First-principles data

r2SCAN+rVV10 run on Br adsorbed on clean Cu(111), coverage 18.2 nm⁻², 0.66 nm² cell (remark: a lower structure may exist; a rebuilt layer, which a real surface needn't reach) finished: mean Bader charge after the modification (lifted surface Cu bonded to 3 Br of the added atoms) = 0.56 e, mean length of the intact back bonds to Cu after the modification (lifted surface Cu bonded to 3 Br of the added atoms) = 2.837 Å